Calculated properties

Q: What does transition-state theory on HSE06-D3(BJ)//r²SCAN+rVV10 with a ωB97M-V cluster correction give for the etch step (*O)3Si(NH2) + HF(g) → (*O)3SiF + NH3(g) (HF replacing NH2, with a neighbouring group of the surface as the proton's relay) on α-cristobalite SiO2(101) with 4.9 NH2 per 100 Å² (1.63 nm² surface cell) (remark: r2SCAN+rVV10 missed its lab check on barriers; the surface is metastable, as it has a lower form)?
A: The log10 of the reaction rate per free site in s⁻¹ from the gas phase at 1 Torr and 25 °C is -11.0, the log10 of the reaction rate per free site in s⁻¹ from the gas phase at 1 Torr and 250 °C is -5.8, the log10 of the reaction rate per free site in s⁻¹ from the gas phase at 1 Torr and 600 °C is -3.1, the base-10 logarithm of the first-order rate constant in s⁻¹ for reaction of the adsorbed reactant at 25 °C is -9.9, the base-10 logarithm of the first-order rate constant in s⁻¹ for reaction of the adsorbed reactant at 250 °C is -0.7 and the base-10 logarithm of the first-order rate constant in s⁻¹ for reaction of the adsorbed reactant at 600 °C is 4.1.

Task: estimate the HSE result for C_Si near the 4H-SiC(0001)/Al2O3 interface (d = 1.0 Å into 4H-SiC at interface 1 (Si face (0001) facing Al2O3), bonds to 3 C + 1 O) (remark: one site in one model; this method missed its lab check).
Answer: isotropic C-13 hyperfine coupling of the atom with the most spin at charge state -1 187.2 MHz

Task: estimate the HSE result for Ge on Zr's site next to Nb on Zr's site in monoclinic ZrO2 in P21/c (in its lowest form at each charge) (remark: not checked against measurements).
Answer: change in defect formation energy at -1.5% volumetric strain under hydrostatic deformation, charge state -1, Fermi level at the VBM 84 meV, change in defect formation energy at +1.5% volumetric strain under hydrostatic deformation, charge state -1, Fermi level at the VBM -70 meV, E_form(ε_biax = -2%) − E_form(ε_biax = 0), (001) plane, q = -1, EF = EV 64 meV, E_form(ε_biax = +2%) − E_form(ε_biax = 0), (001) plane, q = -1, EF = EV -126 meV, strain-induced shift in formation energy for charge state q = -1 with EF at the valence band maximum, uniaxial stress along [100], ε = -1% 50 meV and strain-induced shift in formation energy for charge state q = -1 with EF at the valence band maximum, uniaxial stress along [100], ε = +1% -53 meV

Q: What does r²SCAN give for Ge substituting for Y next to Ca substituting for Y in cubic Y2O3 (defect charge 0, Y site with CN = 6, host d(Y–O) = 2.25–2.33 Å) (remark: such values missed their lab check, which had only other elements)?
A: The Y 3d EB(defective) − EB(pristine) in the initial-state picture for an atom 4.0 Å from the defect centre is -0.06 eV, the Y 3d EB(defective) − EB(pristine) in the initial-state picture for an atom 4.7 Å from the defect centre is -0.09 eV, the Y 3d EB(defective) − EB(pristine) in the initial-state picture for an atom 4.9 Å from the defect centre is -0.19 eV and the Y 3d EB(defective) − EB(pristine) in the initial-state picture for an atom 6.0 Å from the defect centre is 0.35 eV.

Q: What does r²SCAN-D4/SMD//B3LYP-D4 give for HF-induced Zr–N bond rupture in the oxidized zirconium nitride surface model ZrF3-NH2 under aqueous conditions (3 additional explicit water molecules, 1 M etchant, pathway in which the metal first binds the incoming group) (remark: this method missed its lab check; includes the metal's uptake of water; the metal may hold too few waters)?
A: The complexation free energy at 25 °C (reactant complex minus separated reactants) is -145.1 kJ mol⁻¹, the free energy of TS1 (Zr–F formation with H transfer) relative to the isolated reactants at 25 °C is -107.4 kJ mol⁻¹, the free energy at 25 °C of the intermediate with the bond unbroken and a new non-aqua ligand on the metal centre, relative to the isolated reactants is -177.0 kJ mol⁻¹, the Gibbs free energy change ΔG on going from the separated reactants to the second TS (Zr–N scission) at 25 °C is -137.1 kJ mol⁻¹ and the relative free energy of the product complex (PC) at 25 °C, with the sum of the isolated reactants set to zero is -186.3 kJ mol⁻¹.

Q: What does PBEsol ΔSCF on r²SCAN+rVV10 geometries give for a C atom (bonded to 3 H and N; one of 6 alike) of intact adsorbed SiMe(NMe2)3 on adsorbate-free Cu (111) facet (θ = 1.14 nm⁻²) (remark: not checked against measurements; the hole is probably overscreened in this small cell)?
A: The core-level C 1s binding-energy shift (relative to C bonded to 3 H and N in gaseous SiMe(NMe2)3, after adding the adsorbate-free surface's work function) is -0.38 eV.

Q: What does B2GP-PLYP-D3(BJ)//ωB97X-D3(BJ) give for the electron-attachment-induced fragmentation of vapor-phase MgH(NiPr2) into Mg(NiPr2)⁻ and neutral H (remark: not checked against measurements)?
A: The thermodynamic threshold energy at 0 K is 2.01 eV.

Task: estimate the r²SCAN result for an O atom (bonded to 2 In and 1 Ga at 1.82 to 2.09 Å) in non-crystalline In-Ga oxide of metal composition In:Ga = 1:1 (non-defective cell, melt-quench realization 7) (remark: such values missed their lab check; a learned potential made the glass).
Answer: electric quadrupole coupling constant C_Q of the O-17 nucleus 4.50 MHz and EFG tensor asymmetry 0.26

Q: What does r²SCAN + harmonic transition-state theory give for near-interfacial oxygen vacancy in the Al2O3/GaN(0001) system (2.9 Å into the amorphous Al2O3 from interface 2, the N face, (000-1), of GaN against Al2O3, total charge +1, reaction: H in the O vacancy → the vacancy + H on a nearby anion) (remark: one path at one site in one model; the products have a lower arrangement; only H's modes are counted; no tunnelling; not checked against measurements)?
A: The factor by which the reverse reaction is faster with hydrogen than with deuterium at 125 °C is 3.8 and the factor by which the reverse reaction is faster with hydrogen than with deuterium at 400 °C is 2.4.

Q: What does r²SCAN give for an added In atom in hexagonal TiB2 in P6/mmm, hexagonal (in a B site, the original B pushed off it)?
A: The partial charge on indium from Bader analysis is -0.39 e, the magnetic moment on the In atom is 0 μ_B, the V_rel is 28.1 Å3, the shortest indium-boron distance is 2.05 angstrom and the shortest indium-titanium distance is 2.52 angstrom.

Task: estimate the r²SCAN+rVV10 result for trisilylamine adsorbed on clean Pd(111) (coverage 0.95 per nm², reacted: split into Si3NH6 (on Pd) and 3 × H (on Pd), 3 Si-H bonds opened).
Answer: adsorption energy contribution from nonlocal vdW correlation -0.87 eV

Task: estimate the r²SCAN+rVV10 result for Ge(110), each top Ge atom capped by one H, after adsorption of 4.4 HCl nm⁻² (1.36 nm² surface cell) (remark: a rebuilt layer, which a real surface needn't reach; from a provisional projection).
Answer: mean ICOHP of the intact Ge–Ge back bonds before modification, for surface Ge bonded to 1 H of the added atoms -5.27 eV and bond-averaged ICOHP for intact back bonds from surface Ge with 1 added H to neighboring Ge, after modification -5.38 eV

Q: What does r²SCAN+rVV10 give for the reaction Ge-Se + HCl → Ge-Cl + H-Se of one molecule with one Ge-Se bond in GeSe2 glass (one representative site, d(Ge–Se) = 2.36 Å, ∠Ge–Se–Ge = 102°, attacked Ge bound to 4 Se, leaving Se to 2 Ge) (remark: this method missed its lab check on reaction energies; a learned potential made the glass)?
A: The energy of reaction from the separated gas molecule and glass, negative when energetically favored is 0.39 eV.

Q: What does ωB97M-V//ωB97X-D3(BJ) give for the reactant complex of the gas-phase abstraction MoO2(acac)2 + CH3 → MoO2(CH3C(O)CHC(CH2)O)(acac) + CH4 (doublet; acac: acetylacetonate) (remark: not checked against measurements)?
A: The enthalpy relative to the separated reactants at 298 K is -7.2 kJ mol⁻¹.

Task: estimate the ωB97M-V/SMD//B3LYP-D4 result for the attack of HF(aq) that breaks the Si–N bond of Si(NHSiH3)F2-NHSiH3 (a cluster representing silicon nitride) (plus 3 explicit H2O, etchant conc. 1 M, proceeding associatively) (remark: this method missed its lab check).
Answer: electronic energy at the third saddle point (forming Si···O bond) with the separated reactants taken as zero -54.6 kJ mol⁻¹

Task: estimate the DD-r²SCAN result for Tc substituting for Ti in tetragonal TiSrO3 (μ_tot(q = +3) = 0 μB, μ_tot(q = +2) = 1 μB) (remark: the carrier changes its orbital on the way; depends on the cell's size; may include a distortion of the host itself; from an extrapolated curve; such barriers missed their lab check, and real ones can be far lower).
Answer: classical electron trapping barrier from configuration-coordinate potential energy curves, defect charge +3 before capture 0.75 eV